{"compound": "bare W(110)", "system": "surface W atom (bonded to 10 W, and to Hf of the adsorbate; 0.1 Å below the adsorbate-free surface's top heavy atom) beside intact adsorbed Hf(OMe)4, coverage 0.88 per nm²", "method": "PBEsol ΔSCF on r2SCAN+rVV10 geometries", "remark": "its lab check passed, but had no case like this", "W 4f7/2 core-level binding energy relative to EF (calibrated against one experimental peak) [eV]": 30.81, "ΔEB(W 4f7/2) relative to the substrate line [eV]": -0.58}